{"formula": "AlH2(EtCp) adsorbed on Al/Co-terminated CoAl(110)", "xc": "rev-vdW-DF2", "remark": "some starts fell apart, so it may be short-lived", "d(Al–C) in the adsorbate [Å]": 2.21, "largest Al-H bond length inside the adsorbate [Å]": 1.95}